Simulation summary

At the PBE0-D3(BJ) level, the gas-phase reaction B(NHtBu)3 → B(NHtBu)2 + NHtBu shows a d(B-N) to the leaving ligand in the reactant of 1.433 angstrom, a total bond order to the leaving ligand (Wiberg-Mayer analysis) of 1.14, a relaxed force constant of the cleaved bond, before cleavage of 532 N/m, a Bader fragment charge of the leaving ligand before dissociation of -0.75 e and a D_e to unrelaxed fragments of 508 kJ/mol.
According to PBE0-D3(BJ), the gas-phase reaction BH3(NMe3) → BH3 + NMe3 has a d(B-N) to the leaving ligand in the reactant of 1.630 angstrom, a total bond order to the leaving ligand (Wiberg-Mayer analysis) of 0.73, a relaxed force constant of the cleaved bond, before cleavage of 209 N/m, a Bader fragment charge of the leaving ligand before dissociation of 0.06 e and a D_e to unrelaxed fragments of 242 kJ/mol.
According to PBE0-D3(BJ), the gas-phase reaction B(NH2)2(NMe2) → B(NH2)(NMe2) + NH2 has a d(B-N) to the leaving ligand in the reactant of 1.430 angstrom, a total bond order to the leaving ligand (Wiberg-Mayer analysis) of 1.15, a relaxed force constant of the cleaved bond, before cleavage of 501 N/m, a Bader fragment charge of the leaving ligand before dissociation of -0.76 e and a D_e to unrelaxed fragments of 534 kJ/mol.
At the PBE0-D3(BJ) level, the gas-phase reaction BBr3(NCMe) → BBr3 + MeCN (NCMe: acetonitrile) shows a d(B-N) to the leaving ligand in the reactant of 1.543 angstrom, a total bond order to the leaving ligand (Wiberg-Mayer analysis) of 0.78, a relaxed force constant of the cleaved bond, before cleavage of 232 N/m, a Bader fragment charge of the leaving ligand before dissociation of -0.02 e and a D_e to unrelaxed fragments of 152 kJ/mol.
At the PBE0-D3(BJ) level, the gas-phase reaction BH(NMe2)2 → BH(NMe2) + NMe2 shows a d(B-N) to the leaving ligand in the reactant of 1.416 angstrom, a total bond order to the leaving ligand (Wiberg-Mayer analysis) of 1.23, a relaxed force constant of the cleaved bond, before cleavage of 583 N/m, a Bader fragment charge of the leaving ligand before dissociation of -0.74 e and a D_e to unrelaxed fragments of 489 kJ/mol.